How well do first-principles methods describe CdI2-type CoBr2?

### Curie-Weiss temperature
| source | value | notes |
|---|---|---|
| r2SCAN+U+rVV10 | 4.6 K | calculated |
| experiment | -6 K | - |
| experiment | -20 K | powder |

### Formation energy
| source | value | notes |
|---|---|---|
| HSE | -0.98 eV/atom | calculated |
| DFT-LDA | -0.231 eV/atom | calculated |
| BEEF-vdW | -0.362 eV/atom | calculated |
| BEEF-vdW, with its ensemble's spread | -0.362 eV/atom | calculated |
| GGA-PBE | -0.313 eV/atom | calculated |
| vdW-DF-cx | -0.259 eV/atom | calculated |
| r²SCAN | -0.653 eV/atom | calculated |
| GGA-PBEsol | -0.267 eV/atom | calculated |
| vdW-DF3-opt2 | -0.281 eV/atom | calculated |
| optB88-vdW | -0.335 eV/atom | calculated |
| r2SCAN0 | -1.192 eV/atom | calculated |
| HSEsol | -0.923 eV/atom | calculated |
| PBE0 | -0.989 eV/atom | calculated |
| r2SCAN+D4 | -0.633 eV/atom | calculated |
| experiment | -223 kJ/mol, or -0.77 eV/atom | formation enthalpy, trigonal |

### Bulk modulus
| source | value | notes |
|---|---|---|
| PBE0, Reuss's bound, as under hydrostatic pressure | 2.14 GPa | calculated |
| r2SCAN0, Reuss's bound, as under hydrostatic pressure | 9.77 GPa | calculated |
| PBEsol, Reuss's bound, as under hydrostatic pressure | 7.53 GPa | calculated |
| vdW-DF2 | 21.9 GPa | calculated |
| vdW-DF2, Reuss's bound, as under hydrostatic pressure | 19.2 GPa | calculated |
| MS2, Reuss's bound, as under hydrostatic pressure | 6.5 GPa | calculated |
| vdW-DF3-opt2, Reuss's bound, as under hydrostatic pressure | 24.4 GPa | calculated |
| BEEF-vdW, Reuss's bound, as under hydrostatic pressure | 13.4 GPa | calculated |
| r2SCAN+U+rVV10 | 25.5 GPa | calculated |
| optB86b-vdW, Reuss's bound, as under hydrostatic pressure | 22.4 GPa | calculated |
| PBE0 | 9.95 GPa | calculated |
| r²SCAN | 17.1 GPa | calculated |
| DFT-LDA | 32 GPa | calculated |
| LDA, Reuss's bound, as under hydrostatic pressure | 25.8 GPa | calculated |
| experiment | 24.9 GPa | - |